We ran r2SCAN+rVV10 on W3MoTe2Se2S4 [P3m1] and found that its absorption of a small sphere in water (400 to 700 nm) is 5.4 μm²/μm³ and its absorption of a small sphere in water (700 to 1350 nm) is 0.82 μm²/μm³.
We ran DFT-r2SCAN on RhHf₃O [Cmcm, No. 63] and found that its absorption of a small sphere in water (400 to 700 nm) is 17 μm²/μm³ and its absorption of a small sphere in water (700 to 1350 nm) is 5.0 μm²/μm³.
We ran DFT-r2SCAN on YHfNi [P4/nmm] and found that its absorption of a small sphere in water (400 to 700 nm) is 14 μm²/μm³ and its absorption of a small sphere in water (700 to 1350 nm) is 5.4 μm²/μm³.
When NiTi₂As₂ [P6₃/mmc, No. 194] is calculated with DFT-r2SCAN, the absorption of a small sphere in water (400 to 700 nm) is 15 μm²/μm³ and the absorption of a small sphere in water (700 to 1350 nm) is 5.6 μm²/μm³.
We ran DFT-r2SCAN on Ca3AuGa3Sn2 [P-62m] and found that its absorption of a small sphere in water (400 to 700 nm) is 14 μm²/μm³ and its absorption of a small sphere in water (700 to 1350 nm) is 3.2 μm²/μm³.
We ran DFT-r2SCAN on InIrLa₂ [P4/mmm, No. 123] and found that its absorption of a small sphere in water (400 to 700 nm) is 18 μm²/μm³ and its absorption of a small sphere in water (700 to 1350 nm) is 4.9 μm²/μm³.
We ran DFT-r2SCAN on BaCaPd2 [Amm2] and found that its absorption of a small sphere in water (400 to 700 nm) is 22 μm²/μm³ and its absorption of a small sphere in water (700 to 1350 nm) is 6.9 μm²/μm³.
We ran DFT-r2SCAN on Hf2Co [C2/m] and found that its absorption of a small sphere in water (400 to 700 nm) is 13 μm²/μm³ and its absorption of a small sphere in water (700 to 1350 nm) is 4.4 μm²/μm³.